Computed values

Q: What does r2SCAN give for hexagonal Sb4Zr5 (P63/mcm)?
A: The magnetic moment is 0.00 Bohr magnetons per atom.

Task: estimate the r2SCAN+U+rVV10 result for tetragonal CaCu2O2 (I41/amd).
Answer: magnetic moment 0.00 Bohr magnetons per atom

Task: estimate the r2SCAN result for Ca2Pd2Ag (Immm).
Answer: magnetic moment 0.00 Bohr magnetons per atom

Q: What does r2SCAN+rVV10 give for CuC6N5H4 (P-1)?
A: The magnetic moment is 0.00 Bohr magnetons per atom.

Q: What does PBEsol give for cubic B6Na (Pm-3m)?
A: The magnetic moment is 0.00 Bohr magnetons per atom.

Task: estimate the r2SCAN result for tetragonal NbTa3 (P4/mmm).
Answer: magnetic moment 0.00 Bohr magnetons per atom

Q: What does r2SCAN give for tetragonal InReTi2 (P4/mmm)?
A: The magnetic moment is 0.00 Bohr magnetons per atom.

Task: estimate the r2SCAN result for beta-LiAl (Fd-3m).
Answer: magnetic moment 0.00 Bohr magnetons per atom

Task: estimate the r2SCAN+rVV10 result for tetragonal Cd5S4Te (I-4).
Answer: magnetic moment 0.00 Bohr magnetons per atom

Q: What does r2SCAN+rVV10 give for monoclinic Ba2LiNa6 (C2/m) (remark: the magnetic order is undecided)?
A: The magnetic moment is 0.06 Bohr magnetons per atom.

Q: What does r2SCANh give for orthorhombic Sr(N3)2 (strontium diazide) (Fddd)?
A: The magnetic moment is 0.00 Bohr magnetons per atom.

Q: What does PBEsol give for hexagonal Ac3Ca (P63/mmc)?
A: The magnetic moment is 0.00 Bohr magnetons per atom.

Task: estimate the r2SCAN result for cubic Mg3O4Zn (P-43m).
Answer: magnetic moment 0.00 Bohr magnetons per atom

Q: What does r2SCAN+rVV10 give for TiCrC2 (P63/mmc) (remark: the magnetic order is undecided)?
A: The magnetic moment is 0.00 Bohr magnetons per atom.

Q: What does r2SCAN give for Ag2Ga2TeSe3 (C2)?
A: The magnetic moment is 0.00 Bohr magnetons per atom.

Q: What does r2SCAN+rVV10 give for Janus SSeSn (P3m1)?
A: The magnetic moment is 0.00 Bohr magnetons per atom.